Simulation summary

formula	case	theory	remark	¹⁷O QCC (C_Q) [MHz]	asymmetry parameter η of the electric field gradient tensor
InGaZnO4 in the amorphous state	O atom (bonded to 1 Ga and 2 Zn; 3.24 Å from the defect) at an O vacancy (charge 0; the missing O was bonded to 2 In and 1 Zn; nearest metals Zn at 1.7 Å, In at 1.8 Å, In at 2.2 Å, Zn at 2.7 Å and Zn at 3.1 Å)	DFT (r2SCAN)	such values missed their lab check; a learned potential made the glass	5.14	0.47